Calculated properties

## Li₄YMgP₃ in R3m
HSE06 with spin-orbit coupling where it matters, at 300 K results
conduction-band DOS effective mass from HSE06: 1.28 m_e

## CdIn₃AsSe₄ in P1
HSE06 with spin-orbit coupling where it matters, at 300 K results
conduction-band DOS effective mass from HSE06: 0.13 m_e

## Al2Si7C7N2 in P3m1
HSE06 with spin-orbit coupling where it matters, at 300 K results
conduction-band DOS effective mass from HSE06: 1.12 m_e

## magnesium selenide in P6₃/mmc
HSE06 with spin-orbit coupling where it matters, at 300 K results
conduction-band DOS effective mass from HSE06: 0.99 m_e